Computed values

Crystal, Symmetry, Theory, Remark, Enthalpy of formation [eV per atom]
tetragonal ZnSnBi2, #123, PBEsol, doubtful: it relaxed to a cell whose proportions differ from the given one's by over 8%, 0.14
rhombohedral In2Al3AsBi4, #160, PET-MAD-S 1.6 (machine-learned potential), -, -0.09
trigonal MoCoGaC, #164, PET-OMat-S (machine-learned potential), -, -0.08
rhombohedral Ag2In2SnSb, #160, r2SCAN+rVV10, -, 0.04
TlScF6, R-3, r²SCAN, -, -3.11
CdGePAs, P1, HSE06, -, -0.15
orthorhombic W4Ta3ReSn4, #38, r2SCAN+rVV10, -, 0.06
rhombohedral Nb2GeSe2, #166, PET-MAD-S 1.6 (machine-learned potential), doubtful: it includes the strain energy of another functional's geometry, -0.64
hexagonal CoAl6Ge2, #190, PBEsol, -, -0.02
cubic YB12, #225, r²SCAN, -, -0.27
MoIrCo, P21/m, MACE-MPA-0 (machine-learned potential), -, -0.15
tetragonal InTiPt6, #123, LDA, doubtful: it includes the strain energy of another functional's geometry, -0.67
tetragonal Rh4CuZnGa2, #123, PBEsol, -, -0.51
tetragonal Mg2CuGaSe4, #82, r²SCAN, -, -1.00
orthorhombic BaCuO2, #65, N12, -, -1.50
rhombohedral RbYIn2Cl6, #146, r²SCAN, doubtful: it relaxed to a cell whose proportions differ from the given one's by over 8%, -1.88
KScTe2, R-3m, PBEsol, -, -1.25
Cd3Mg3S2Te4, Pm, LDA, doubtful: it includes the strain energy of another functional's geometry, -0.68
tetragonal NaLiCrO4, #82, HSE06, -, -1.82
hexagonal Hf4NiGaN2, #187, rSCAN, doubtful: it includes the strain energy of another functional's geometry, -1.17
tetragonal PbSnZnSe3, #107, HSE06, doubtful: it includes the strain energy of another functional's geometry, -0.47
monoclinic InB5P3As3, #8, HSE06, doubtful: it includes the strain energy of another functional's geometry, -0.06
trigonal InSeBr, #156, RPA@r2SCAN, -, -0.85
hexagonal Hf3Zr3VBi2, #189, r²SCAN, -, -0.26
Al2Ge2TeSe, P2/m, rev-vdW-DF2, -, -0.39
Mn3Fe2Co2, Fmmm, r²SCAN, -, 0.07
CsTaCl3, P63/mmc, SCAN, doubtful: it includes the strain energy of another functional's geometry, -1.43
Zr2Pt3SSe9, Cm, PET-OMat-S (machine-learned potential), doubtful: it includes the strain energy of another functional's geometry, -0.73
rhombohedral SrMgSSe, #160, PBEsol, -, -1.69
cubic Sc2Ti2O7, #227, LDA, doubtful: it includes the strain energy of another functional's geometry, -3.55
monoclinic Ba2AlSnP, #11, rSCAN, doubtful: it includes the strain energy of another functional's geometry, -0.90
BiVF6, R-3, HSE06, doubtful: it includes the strain energy of another functional's geometry, -2.90